DFT results

Within r2SCAN+U+rVV10, C6H12CuN6O10 (P-1, no. 2) is found to have a formation energy of -0.54 eV per atom.

Br8Hg2V3 (C2/m, no. 12) was studied in r2SCAN+U+rVV10, where its formation energy equals -0.83 eV per atom.

Within r2SCAN, Ca5Ge6Ni6 (Im-3m, no. 229) is found to have a formation energy of -0.55 eV per atom.

CeNa5O4 (C2/m, no. 12) was studied in r2SCAN+U, where its formation energy equals -2.03 eV per atom.

N5OSc6 (C2/m, no. 12) was studied in r2SCAN, where its formation energy equals -2.42 eV per atom.

Within r2SCAN+rVV10, Ga2HgI6Li2 (P-1, no. 2) is found to have a formation energy of -0.75 eV per atom.

Pt4Zn (I4/m, no. 87) was studied in r2SCAN, where its formation energy equals -0.26 eV per atom.

Within r2SCAN, C3SnTi4 (P63/mmc, no. 194) is found to have a formation energy of -0.91 eV per atom.

Within r2SCAN, CsNa3P4O12·4H2O (Imm2, no. 44) is found to have a formation energy of -1.90 eV per atom.

Within r2SCAN, Au2CaLa (Amm2, no. 38) is found to have a formation energy of -0.87 eV per atom.

CsH3Zn (P21/c, no. 14) was studied in r2SCAN, where its formation energy equals -0.24 eV per atom.

Within r2SCAN, Y4MgFe (C2/m) is found to have a formation energy of 0.06 eV per atom.

Within r2SCAN, YPdIn2 (Cmcm) is found to have a formation energy of -0.76 eV per atom.

Ag2Cl8KNp (P-1, no. 2) was studied in r2SCAN+U, where its formation energy equals -1.47 eV per atom.

Within r2SCAN, Au3GeNa (Pa-3, no. 205) is found to have a formation energy of -0.25 eV per atom.

EuRbSe3Zn (Cmcm, no. 63) was studied in r2SCAN+rVV10, where its formation energy equals -1.46 eV per atom.

Within r2SCAN+rVV10, C15H17N3O5 (P21, no. 4) is found to have a formation energy of -0.20 eV per atom.

PbCd(SeO4)2 (R-3) was studied in r2SCAN, where its formation energy equals -0.98 eV per atom.

AcPdScTe3 (P21/m, no. 11) was studied in r2SCAN+rVV10, where its formation energy equals -1.43 eV per atom.

AlSb4SnZr10 (I422, no. 97) was studied in r2SCAN, where its formation energy equals -0.76 eV per atom.

HgSc2Tl (Fm-3m, no. 225) was studied in r2SCAN, where its formation energy equals -0.42 eV per atom.

Within r2SCAN, Au3Ga7In (R-3c, no. 167) is found to have a formation energy of -0.11 eV per atom.

Within r2SCAN, Ti3Ni7 (P-1) is found to have a formation energy of -0.41 eV per atom.

Within r2SCAN, IrPd3Ti4 (P4/mmm, no. 123) is found to have a formation energy of -0.65 eV per atom.

Within r2SCAN+rVV10, wurtzite HgTe (P63mc, no. 186) is found to have a formation energy of -0.15 eV per atom. Measurements on HgTe (F-43m) find a formation enthalpy of -33.9 kJ/mol (298 K).

Within r2SCAN+rVV10, HfTe2 (R-3m, no. 166) is found to have a formation energy of -0.97 eV per atom.

LiPbRhF6 (P-31c) was studied in r2SCAN, where its formation energy equals -2.38 eV per atom.

Within r2SCAN, BiCa2HfO6 (R3, no. 146) is found to have a formation energy of -2.76 eV per atom.

Within r2SCAN, CrGa2Hf6 (P-62m, no. 189) is found to have a formation energy of -0.24 eV per atom.

C14H10CoN8O2 (C2/m, no. 12) was studied in r2SCAN+rVV10, where its formation energy equals 0.07 eV per atom.

HfTiZn2 (Fm-3m, no. 225) was studied in r2SCAN, where its formation energy equals -0.22 eV per atom.

CaY6Se8 (Fm-3m) was studied in r2SCAN+rVV10, where its formation energy equals -2.16 eV per atom.